## Gd3CI3 (space group No. 11), yttrium substitutional on gadolinium (3-fold site), 1 in 12
HISS results
total magnetic moment per cell: 80.33 μB
largest local magnetic moment (spin contribution): 7.124 μB

## β-Ge3N4 (space group No. 176), tantalum substitutional on germanium, 1 in 12
r2SCAN+D3(BJ) results
total magnetic moment per cell: 0.944 μB
largest local magnetic moment (spin contribution): 0.327 μB

## CrSbSe3 (space group No. 62), tin substitutional on antimony, 1 in 8
r²SCAN results
total magnetic moment per cell: 23 μB
largest local magnetic moment (spin contribution): 3.057 μB

## ScInCrF6 (space group No. 5), neutral missing fluorine atom (site 3 of 3), 27-atom cell
PBEsol results
total magnetic moment per cell: 13 μB
largest local magnetic moment (spin contribution): 3.434 μB

## MgCd3Se4 (space group No. 156), neutral missing magnesium atom, 32-atom cell
PBEsol results
remark: doubtful: the moment doesn't fit the electron count, so bands are partly filled on this k-mesh
total magnetic moment per cell: 0.711 μB
largest local magnetic moment (spin contribution): 0.125 μB

## Sc7NiBr12 (space group No. 148), neutral missing scandium atom (next to 5 Br and 1 Ni), 40-atom cell
HSE06 results
total magnetic moment per cell: 1 μB
largest local magnetic moment (spin contribution): 0.501 μB

## Cs2LiRhCl6 (space group P-3m1), S substituting for Cl, 1 in 18
r²SCAN results
total magnetic moment per cell: 1 μB
largest local magnetic moment (spin contribution): 0.475 μB

## rorisite (CaFCl), oxygen substitutional on chlorine, under +1.2% of biaxial strain in the (001) plane, 1 in 8
LDA results
total magnetic moment per cell: 1 μB
largest local magnetic moment (spin contribution): 0.934 μB

## MgAl2O4 spinel, titanium substitutional on aluminum, 1 in 16
r²SCAN results
total magnetic moment per cell: 1 μB
largest local magnetic moment (spin contribution): 0.763 μB

## BaScCuTe3 (space group No. 63), neutral native scandium interstitial, 36-atom cell
r²SCAN results
remark: doubtful: the moment doesn't fit the electron count, so bands are partly filled on this k-mesh
total magnetic moment per cell: 1.558 μB
largest local magnetic moment (spin contribution): 0.549 μB

## Na2H4BO4Cl (space group P4/nmm), Se substituting for Cl, 1 in 4
PBEsol results
total magnetic moment per cell: 1 μB
largest local magnetic moment (spin contribution): 0.429 μB

## ZrS3 (space group No. 11), lutetium substitutional on zirconium, 1 in 8
r2SCAN+rVV10 results
total magnetic moment per cell: 0.999 μB
largest local magnetic moment (spin contribution): 0.089 μB